Q: What does PET-OMat-S (machine-learned potential) give for L12 Mg3Sn?
A: The shear modulus (Hill average) is 18.51 GPa, the Young's modulus (Hill average) is 48.53 GPa, the elastic constant C11 is 64.59 GPa, the elastic constant C12 is 31.84 GPa, the elastic constant C44 is 20.09 GPa and the Poisson's ratio (Hill average) is 0.311.

Task: estimate the PBE result for ZrFeH2 (space group Cmcm).
Answer: volume 9.1 Å³/atom